Calculated properties

Q: What does rev-vdW-DF2 give for Pd2Ga3 (space group P63/mmc)?
A: The enthalpy of formation is -0.44 eV per atom.

Q: What does MACE-MPA-0 (machine-learned potential) give for cadmium mercury zinc telluride (CdHg$_2$ZnTe$_4$) (space group I$\bar{4}$)?
A: The enthalpy of formation is -0.34 eV per atom.

Q: What does DFT (PBEsol) give for Cr$_2$GeN (space group P6$_3$/mmc)?
A: The enthalpy of formation is -0.39 eV per atom.

Task: estimate the PET-OMat-S (machine-learned potential) result for RhPdNi$_2$Ga$_2$ intermetallic (space group P4mm).
Answer: enthalpy of formation -0.37 eV per atom

Q: What does optB86b-vdW give for NiAg$_4$ intermetallic (space group Immm) (remark: doubtful: it includes the strain energy of another functional's geometry)?
A: The enthalpy of formation is 0.13 eV per atom.

Task: estimate the PET-OMat-S (machine-learned potential) result for Fe4Al3Ge (space group P4/mmm).
Answer: enthalpy of formation -0.26 eV per atom

Task: estimate the N12 result for C$_{18}$H$_{12}$AgS$_{12}$ (space group P$\bar{1}$) (remark: doubtful: it includes the strain energy of another functional's geometry).
Answer: enthalpy of formation 0.09 eV per atom

Task: estimate the rev-vdW-DF2 result for Hf$_2$MoSe$_4$Te$_2$ (space group P$\bar{6}$m2).
Answer: enthalpy of formation -0.86 eV per atom

Task: estimate the SevenNet-l3i5 (machine-learned potential) result for CaPbSn2O6 (space group P4/mmm).
Answer: enthalpy of formation -1.71 eV per atom

Task: estimate the rev-vdW-DF2 result for titanium molybdenum niobium telluride (TiMo$_2$NbTe$_8$) (space group Pmm2).
Answer: enthalpy of formation -0.36 eV per atom

Q: What does hybrid DFT (HSE06) give for FeRuGa intermetallic (space group Cm) (remark: not the ground state; doubtful: it includes the strain energy of another functional's geometry)?
A: The enthalpy of formation is -0.19 eV per atom.

Task: estimate the hybrid DFT (HSE06) result for V4AuAlC2 (space group P-6m2).
Answer: enthalpy of formation -0.56 eV per atom